Simulation summary

With phonons alone in r2SCAN, at 300 K, we obtain for ScMgB4 in Immm (spin-orbit: if heavy) an intrinsic (phonon-limited) resistivity ρ at 300 K of 24.09 uOhm cm and an electron MFP at 300 K (r²SCAN, incl. SOC correction if any) of 11.5 nm. With Boltzmann equation in the hybrid HSE06, we obtain for Sn₂PtO₆ in P4₂/mnm, No. 136 (temperature: 300) an average κ_L at 300 K (HSE06, BTE) of 41.27 W/(m·K), a smallest eigenvalue of κ_lat (HSE06, phonon BTE, T = 300 K) of 34.81 W/(m·K), a ratio of maximum to minimum directional lattice thermal conductivity at 300 K from the Boltzmann transport equation with HSE06 of 1.56, a HSE06-BTE average phonon linewidth normalized by frequency at 300 K of 0.54 % and a HSE06 BTE fraction of phonon thermal conductivity arising from intermode tunneling at 300 K of 0.79 %. Calculations on Ge₉O₃N₁₀ in P2₁/m, No. 11 with r2SCAN yield a G-modulus of 52 GPa and a modulus of elasticity of 133 GPa. Calculations on In₃TlS₃ in Pnnm, No. 58 (temperature: 600, bands: hse06, carriers: electrons, doping: 19) with AMSET without the carriers' screening of phonons (r2SCAN's bands fitted to HSE06's, with spin-orbit coupling) yield a Seebeck coefficient calculated with AMSET at 600 K and an electron concentration of 10¹⁹ cm⁻³ of -247 μV/K, a peak n-type thermoelectric power factor S²σ at 600 K from AMSET of 10.5 μW/(cm K²), a (S²σ)_max along the best-performing axis (n-type, T = 600 K, AMSET) of 11.1 μW/(cm K²), an AMSET n-type PF_best/PF_worst at 600 K and the optimal doping for the best axis of 1.1 and a peak n-type ZT at 600 K with an assumed lattice thermal conductivity of 0.34. With Boltzmann equation in r2SCAN, we obtain for Ta₄SnPb₂O₁₃ in Cm, No. 8 (temperature: 300) an isotropic average of the lattice thermal conductivity tensor at 300 K (Boltzmann transport, r2SCAN meta-GGA) of 1.22 W/(m·K), a smallest principal value of the lattice thermal conductivity tensor at 300 K from the Boltzmann transport equation with r²SCAN of 1.08 W/(m·K), a ratio of largest to smallest principal lattice thermal conductivity at 300 K from the phonon Boltzmann equation at the r²SCAN level of 1.27, an average phonon linewidth-to-frequency ratio at 300 K from the Boltzmann transport equation with r2SCAN of 7.36 % and a wave-like tunneling fraction of the lattice thermal conductivity at 300 K from the Boltzmann transport equation with r2SCAN of 47.74 %. With r2SCAN, we obtain for Mg₄BaLi₂ in I4/mmm, No. 139 a formation energy from the elements of -0.01 eV per atom. Calculations on ZnMgGe₃Te₅ in R3m, No. 160 with r2SCAN+rVV10 yield an average volume per atom of 28.6 A^3/atom. With HSE06, we obtain for Cd₆PbO₈ in Fm3̄m, No. 225 a net magnetic moment μ of 0.00 μ_B/atom.